Computed values

We ran SOGGA on La2O2ClBr [P4mm] and found that its enthalpy of formation is -3.2 eV/atom. We ran MACE-MPA-0 (machine-learned potential) on Ba2MgIn3 [Cm] (at 0.5 GPa) and found that its V/N is 33 Å³ per atom. We ran r2SCAN on Ca2CuAuO4 [P4/mmm] and found that its lowest ω_opt(Γ) (< 0 if imaginary) is -84.75 cm-1. When Al2BP3 [P3m1] (at 3 GPa) is calculated with r2SCAN, the lattice parameter a is 3.614 angstrom, the unit-cell edge length c is 9.061 angstrom, the density ρ is 2.554 g/cm^3, the mean nearest-neighbour distance is 2.155 angstrom, the smallest first-neighbour distance of phosphorus is 1.961 angstrom and the distance from phosphorus to the furthest atom in its first coordination sphere is 2.345 angstrom. We ran PBEsol+SOC on MgMnPt2 [Pmmm] (+0.75% uniaxial strain along [110]) and found that its magnetization M is 0.0 Bohr magnetons per atom. We ran r2SCAN on ZrVNb2N4 [Pmm2] (on the lattice of ZrTaNb2N4) and found that its electrical resistivity at 300 K is 78 μΩ cm. When Hf2WPd [P4/mmm] (+1.5% uniaxial strain along [110]) is calculated with PBEsol, the lowest ω_opt(Γ) (< 0 if imaginary) is 90.71 cm-1. When BaLuO6Cl [P312] is calculated with PBEsol, the enthalpy of formation is -1.4 eV/atom.